According to RPBE, Mn diffusion along the coincidence interface of Cu(111) with β-Si3N4(0001) (near-coincidence 9:1 cell, rotated through 0°, Si3N4 layer under -0.3% and -0.3% in-plane strain) (remark: the same calculation in r2SCAN missed its lab check; an idealized interface) has a migration energy of the Mn–vacancy pair on Cu sites along [-101] of 1.10 eV, a migration energy of the Mn–vacancy pair on Cu sites along [1-21] of 1.10 eV, a Mn interstitial(cy) migration barrier along [-101] of 1.41 eV and a Mn interstitial(cy) migration barrier along [1-21] of 1.41 eV. According to DFT (r2SCAN), Mn diffusion in the Σ9 symmetric tilt grain boundary of fcc Cu with (221) boundary plane and [1-10] tilt axis (remark: this method missed its lab check) has a migration energy of the Mn–vacancy pair on Cu sites along [1-10] of 0.67 eV and a migration energy of the Mn–vacancy pair on Cu sites along [11-4] of 0.94 eV.